Simulation summary

formula, case, functional, remark, result
one H2O molecule on free-standing monolayer h-BN with a triangular 16-atom hole (ten B and six N) whose 12 rim atoms are replaced by O, "the relaxed defect's two sides differ, and one is called the upper, in its well within the opening", r2SCAN+rVV10, -, "pore widening, taken as the average in-plane shift of the nearest atoms away from the guest 0.00 Å; maximum atomic displacement Δr_max within the membrane 0.07 Å; net magnetic moment 0.00 μB"
"one H2 molecule on free-standing graphene with a 16-atom hole (four rings, fused as in pyrene) whose 10 rim atoms are replaced by O", at the saddle point for passage through the sheet, r2SCAN+rVV10, -, "pore widening, taken as the average in-plane shift of the nearest atoms away from the guest 0.00 Å; maximum atomic displacement Δr_max within the membrane 0.00 Å; deformation energy E_def of the sheet 0.00 eV; net magnetic moment 0.00 μB"
one H2O molecule on free-standing pristine monolayer InSe, in its well within the opening, r2SCAN+rVV10, an electronic state is unsure, pore widening as mean in-plane displacement of the nearest Se atoms away from the guest -0.11 Å; pore widening as mean in-plane displacement of the nearest In atoms away from the guest 0.28 Å